DFT (r2SCAN) predicts that ZrNi2ZnAl4 [I4/mmm] has a bare Drude plasma energy of 4.38 eV, a minimum principal-axis bare plasma energy ħω_p,min of 3.37 eV, a ħω of the lowest plasmon of 16.86 eV, a solar absorptance of an opaque sample of 47 %, a luminous transmittance T_lum for a 10 nm thin film of 29 % and a spectral width of the hyperbolic regime of 0.00 eV. DFT (r2SCAN) predicts that PrAgPb [P63mc] has an interband ε2 averaged over 800–2500 nm of 19. DFT (r2SCAN) gives DyPtGa [Pnma] an imaginary part of the dielectric constant due to interband transitions at 0.5 eV of 68, an imaginary part of the dielectric constant due to interband transitions at 0.75 eV of 59, an imaginary part of the dielectric constant due to interband transitions at 1 eV of 41, an imaginary part of the dielectric constant due to interband transitions at 1.25 eV of 25, an imaginary part of the dielectric constant due to interband transitions at 1.5 eV of 16 and an imaginary part of the dielectric constant due to interband transitions at 2 eV of 13. r²SCAN+U+rVV10 gives Ni3(PO4)2·8H2O [C2/m] a Bader volume averaged over Ni sites of 8.8 Å3, a Bader volume averaged over H sites of 1.6 Å3, a Bader volume averaged over P sites of 2.8 Å3 and a Bader volume averaged over O sites of 14.1 Å3.